First-principles data

r2SCAN run on TmCuS2 (Pnma), absolute temperature 300 K finished: cubic forces at classical thermal displacements percent of harmonic = 22, four phonon percent of heat carrying phonons scattering = 19, tunnelling percent of conductivity = 9
r2SCAN run on Zr3NiO (Cmcm), at 600 K finished: cubic forces at classical thermal displacements percent of harmonic = 22, four phonon percent of heat carrying phonons scattering = 8, tunnelling percent of conductivity = 7